We ran PBE0-D3(BJ) on the gas-phase reaction As(NHMe)3 → As(NHMe)2 + NHMe and found that its As-N internuclear distance to the outgoing ligand in the undissociated reactant is 1.857 Å, its sum of Wiberg-Mayer bond orders to the leaving ligand is 0.87, its relaxed force constant of the dissociating bond is 292 N/m, its q_Bader(leaving ligand) in the reactant is -0.48 e and its electronic bond dissociation energy without fragment relaxation is 298 kJ/mol.

We ran PBE0-D3(BJ) on the gas-phase reaction AsCl2(NH2) → AsCl2 + NH2 and found that its As-N internuclear distance to the outgoing ligand in the undissociated reactant is 1.812 Å, its sum of Wiberg-Mayer bond orders to the leaving ligand is 1.01, its relaxed force constant of the dissociating bond is 318 N/m, its q_Bader(leaving ligand) in the reactant is -0.44 e and its electronic bond dissociation energy without fragment relaxation is 304 kJ/mol.